Computed values

α-AlF₃(011̄2), six-coordinated site, reaction Al* + F* + Hacac(g) → Al(acac)* + HF(g) at a top Al atom (originally bonded to 6 F), 1.92 nm² slab cell by ωB97M-V//r2SCAN+rVV10 (remark: not checked against measurements) -> reaction energy of the ligand's uptake -1.33 eV
amorphous indium-zinc oxide (1:2 In:Zn), O atom (neighbours Zn at 1.97 Å (which has 4 O), Zn at 1.99 Å (4 O), Zn at 2.09 Å (4 O), In at 2.16 Å (5 O)), no defects, quench #4 by r²SCAN (remark: not checked against measurements; a learned potential made the glass) -> initial-state O 1s binding-energy shift (relative to its element's mean in the defect-free film) 0.16 eV
iodine-doped 2H-MoS₂ (P63/mmc) at a doping level of 7.7×10²⁰ atoms/cm³ (2.08% S-site substitution), bulk layered compound, periodic impurities in the neutral charge state, lattice vectors from r2SCAN+rVV10 before doping, SOC off by LAK on r2SCAN+rVV10 geometries (remark: not checked against measurements; its carriers are neither clearly free nor bound) -> calculated change in the band gap on doping (between the host-like band edges) -0.067 eV
amorphous La₂Hf₂O₇ with one added Ru atom, in charge state -1, EF = (E_VBM + E_CBM)/2, averaged over the most favourable site per cell by HSE06 on r2SCAN geometries (remark: not checked against measurements; a learned potential made the glass) -> solution energy (against a free Ru atom) -1.14 eV
amorphous gallium-zinc oxide (1:1 Ga:Zn), Ga atom (bonded to 4 O at 1.81 to 1.87 Å), no defects, quench #5 by r²SCAN (remark: such values missed their lab check; a learned potential made the glass) -> quadrupole coupling C_Q of ⁷¹Ga 15.8 MHz, field-gradient asymmetry η 0.49
amorphous SiO2 with 2.1 OSiMe3 and 2.1 OH per nm², surface Si atom (bonded to O and 2 C, and to Cl of the adsorbate; 1.1 Å below the adsorbate-free surface's top heavy atom) beside reacted BCl3 (split into CH3BCl2 (with CH3 from the slab, with no bond to the surface) and Cl (on Si)), coverage 0.69 per nm² by PBEsol ΔSCF on r2SCAN+rVV10 geometries (remark: its lab check passed, but had no case like this; one small patch, and a learned potential made the glass; the surface is metastable, as it has a lower form; other products may be lower) -> core-level Si 2p3/2 binding energy (from the vacuum level of the adsorbate-free surface, calibrated to one measured line) 106.67 eV, core-level Si 2p3/2 binding-energy shift (relative to the substrate's own line) -1.45 eV
ZrSi₂ (space group Cmcm, #63), calcium on the silicon site (Ca_Si), most stable of the symmetry-inequivalent sites, chemical-potential limits from the pure elements or the onset of spontaneous vacancies, other compounds neglected by optB86b-vdW on r2SCAN geometries (remark: not checked against measurements) -> solution energy (Zr-rich, Ca from bulk Ca) 0.98 eV, solution energy (Si-rich, Ca from bulk Ca) 1.98 eV
amorphous In-Zn oxide (In:Zn = 5:1), O atom (bonded to 3 In; to 4 In and 1 Zn without the defect; 1.53 Å from the defect) at interstitial H (charge -1; as a hydroxyl; nearest metals Zn at 2.2 Å, In at 2.4 Å, In at 2.5 Å, In at 2.7 Å and In at 3.1 Å) by r²SCAN (remark: such values missed their lab check; a learned potential made the glass; the structure isn't a minimum in HSE06; it may ionize in a larger cell; metals trap two of the electrons, and in HSE06 such forms are almost never as stable as charge +1; includes a lasting rearrangement of the glass) -> quadrupole coupling C_Q of ¹⁷O -1.38 MHz, field-gradient asymmetry η 0.42
individual Ti atom on the (100) surface of Ta by RPBE (remark: the same calculation in r2SCAN+rVV10 missed its lab check on metal adatoms) -> adsorption energy from the free atom (negative if bound) -4.386 eV
short-circuited Mo(110)/ZrO₂(001)/Mo(110) capacitor with a polar Pca2_1 film, 8 cation planes thick, bcc Mo strained to fit the film, abrupt single-domain model, polarization counted from cubic fluorite, with 1/2 O added and 1/2 H added for each outermost cation at its top interface, polarized away from the top interface, at the interface that the polarization points toward by r2SCAN+rVV10 (remark: not checked against measurements; the film reconstructed here) -> areal density of contacts from the film's O to the electrode's Mo 11.3 per nm², shortest length of contacts from the film's O to the electrode's Mo 2.09 Å, mean length of contacts from the film's O to the electrode's Mo 2.17 Å, areal density of contacts from the film's Zr to the electrode's Mo 27.5 per nm², shortest length of contacts from the film's Zr to the electrode's Mo 2.79 Å, mean length of contacts from the film's Zr to the electrode's Mo 3.23 Å
Si3Ge (P-4m2) with Mn on 2.08% of the Si sites (7.5×10²⁰ cm⁻³), ordered alloy, periodic array of neutral dopants, site beside 2 Si and 2 Ge, at the undoped r2SCAN lattice, site symmetry mm2, no spin-orbit coupling by LAK on r2SCAN geometries (remark: not checked against measurements; another form is close in energy, and other methods may prefer it; its carriers are neither clearly free nor bound) -> energy of the conduction valley at 0.33 of the way from Γ to Z relative to the band edge (undoped host) 0.156 eV, change on doping in the energy of the conduction valley at 0.33 of the way from Γ to Z relative to the band edge -0.003 eV
CHOH on Ru(0001) in the presence of preadsorbed acac (2.5 ligands/nm²), 1.59 nm² cell, acac: acetylacetonate by r2SCAN+rVV10//rev-vdW-DF2 (remark: the same calculation in rev-vdW-DF2 missed its lab check on clean surfaces; an adsorbed state may be short-lived; the clean surface's cell may differ in width) -> change in adsorption energy from the clean surface (positive if weaker) -0.06 eV